{"compound": "BaZnO2 (barium zincate)", "space_group": "Pnma", "method": "r2SCAN", "magnetic moment per atom [μ_B/atom]": 0.0}
{"compound": "Sn2TeBr2", "space_group": "R-3m", "method": "rev-vdW-DF2", "magnetic moment per atom [μ_B/atom]": 0.0}
{"compound": "Cu2AlBS4", "space_group": "I-4", "method": "HSE06", "magnetic moment per atom [μ_B/atom]": 0.0}
{"compound": "Rb2K4SeS2", "space_group": "P-3m1", "method": "HSE06", "magnetic moment per atom [μ_B/atom]": 0.0}
{"compound": "Pb2MgWO6", "space_group": "Pnma", "method": "r2SCAN+rVV10", "magnetic moment per atom [μ_B/atom]": 0.0}
{"compound": "KNaTiGeO5", "space_group": "P4/nmm", "method": "r2SCAN", "magnetic moment per atom [μ_B/atom]": 0.0}
{"compound": "Th2CoGe2", "space_group": "C2/m", "method": "r2SCAN", "magnetic moment per atom [μ_B/atom]": 0.0}
{"compound": "α-germanium telluride", "method": "vdW-DF3-opt2", "magnetic moment per atom [μ_B/atom]": 0.0}
{"compound": "CsMgTeBr", "space_group": "P21/c", "method": "r2SCAN", "magnetic moment per atom [μ_B/atom]": 0.0}
{"compound": "Mg2Pd6B", "space_group": "P-62m", "method": "r2SCAN", "magnetic moment per atom [μ_B/atom]": 0.0}
{"compound": "Li2CoN", "space_group": "P-3m1", "method": "r2SCAN", "magnetic moment per atom [μ_B/atom]": 0.0}
{"compound": "CsLi4Mg2V3Si12O36", "space_group": "C2", "method": "r2SCAN", "magnetic moment per atom [μ_B/atom]": 0.0}
{"compound": "LiMoIn26P26", "space_group": "R3m", "method": "r2SCAN+rVV10", "magnetic moment per atom [μ_B/atom]": 0.0}
{"compound": "Mg5Tc2N8", "space_group": "P1", "method": "r2SCAN", "magnetic moment per atom [μ_B/atom]": 0.0}
{"compound": "VReSi4", "space_group": "C2/m", "method": "r2SCAN", "magnetic moment per atom [μ_B/atom]": 0.0}
{"compound": "ScRh3Ge2", "space_group": "Imma", "method": "LDA", "magnetic moment per atom [μ_B/atom]": 0.0}
{"compound": "NbMo2O6", "space_group": "P42/mnm", "method": "r2SCAN+rVV10", "magnetic moment per atom [μ_B/atom]": 0.0}
{"compound": "TaVC2", "space_group": "R-3m", "method": "r2SCAN", "magnetic moment per atom [μ_B/atom]": 0.0}
{"compound": "Mn3Pt4Ga", "space_group": "I4/mmm", "method": "r2SCAN", "magnetic moment per atom [μ_B/atom]": 0.0}
{"compound": "Sr2SiO4 (strontium orthosilicate)", "space_group": "Pnma", "method": "r2SCAN", "magnetic moment per atom [μ_B/atom]": 0.0}
{"compound": "Pt2Sc2O7", "space_group": "Fd-3m", "method": "r2SCAN", "magnetic moment per atom [μ_B/atom]": 0.0}
{"compound": "LaRuAl4Si2", "space_group": "P4/mmm", "method": "r2SCAN", "magnetic moment per atom [μ_B/atom]": 0.0}
{"compound": "RbMoS2", "space_group": "P21/m", "method": "r2SCANh", "magnetic moment per atom [μ_B/atom]": 0.0}
{"compound": "HfSn3O8", "space_group": "Pmma", "method": "r2SCAN", "magnetic moment per atom [μ_B/atom]": 0.0}